Calculations on a vacuum-separated ZrO2 (110) slab containing 6 cation planes and constructed from the tetragonal structure (space group P42/nmc) (3.6 × 3.6 × 5.2 Å cell setting, +3% equibiaxial strain, adsorbate-free, no symmetry breaking allowed) with HSE06 on r²SCAN+rVV10 geometries (remark: not checked against measurements) yield an energy of the corresponding bulk at the same strain with respect to unstrained monoclinic (P21/c) bulk of 172.7 meV per cation.